transition-state theory with Eckart tunneling on PW6B95-D3(BJ)//ωB97X-D3(BJ) predicts that the gas-phase protolysis Ga(CH3)3 + CH3CH2OH → Ga(CH3CH2O)(CH3)2 + CH4 (remark: the same calculation in ωB97M-V missed its lab check on rates) has a log10 of the rate constant in cm³ molecule⁻¹ s⁻¹ (100 °C, high-pressure limit) of -19.3, a log10 of the rate constant in cm³ molecule⁻¹ s⁻¹ (200 °C, high-pressure limit) of -18.3, a log10 of the rate constant in cm³ molecule⁻¹ s⁻¹ (300 °C, high-pressure limit) of -17.7 and a log10 of the rate constant in cm³ molecule⁻¹ s⁻¹ (400 °C, high-pressure limit) of -17.2.
transition-state theory with Eckart tunneling on PW6B95-D3(BJ)//ωB97X-D3(BJ) gives the gas-phase ligand exchange Ir(acac)(cod) + SiH(CH3)3 → IrH(cod) + Si(CH3)3(OC(CH3)(CHC(CH3)(O))) (acac: acetylacetonate, cod: 1,5-cyclooctadiene) (remark: not checked against measurements; one step's saddle wasn't found in DFT) a log10 of the rate constant in cm³ molecule⁻¹ s⁻¹ (100 °C, high-pressure limit) of -30.0, a log10 of the rate constant in cm³ molecule⁻¹ s⁻¹ (200 °C, high-pressure limit) of -27.1, a log10 of the rate constant in cm³ molecule⁻¹ s⁻¹ (300 °C, high-pressure limit) of -25.1 and a log10 of the rate constant in cm³ molecule⁻¹ s⁻¹ (400 °C, high-pressure limit) of -23.7.